{"formula": "H transfer from adsorbed CH3OH to adsorbed acac, giving Hacac* + CH3O*, on Ru(10-15)", "case": "Hacac: acetylacetone (enol), acac: acetylacetonate", "xc": "harmonic transition-state theory on rev-vdW-DF2", "remark": "this method missed its lab check on barriers; a lower minimum lies just before the saddle", "log10 of the forward rate constant in s⁻¹ at 200 °C, per site at unit coverages": 9.8, "log10 of the forward rate constant in s⁻¹ at 300 °C, per site at unit coverages": 10.2, "log10 of the forward rate constant in s⁻¹ at 400 °C, per site at unit coverages": 10.4}
{"formula": "reaction Mo(C6H6)2* + O* → Mo(C6H6)* + cyclo[CH(O)CHCHCHCHCH]* on Mo(110)", "xc": "harmonic transition-state theory on optB88-vdW//rev-vdW-DF2", "remark": "the same calculation in rev-vdW-DF2 missed its lab check on barriers; the path may rise further; only an estimate, as no saddle converged", "log10 of the forward rate constant in s⁻¹ at 200 °C, per site at unit coverages": -0.9, "log10 of the forward rate constant in s⁻¹ at 300 °C, per site at unit coverages": 1.3, "log10 of the forward rate constant in s⁻¹ at 400 °C, per site at unit coverages": 2.9, "log10 kb (s⁻¹ per site, unit coverages) at 300 °C": -9.6}